Simulation summary

Na$_3$Li$_{12}$MgV$_{15}$SiO$_{48}$ (#1), without spin polarization
functional: DFT-r2SCAN
ΔH$_f$: -2.56 eV per atom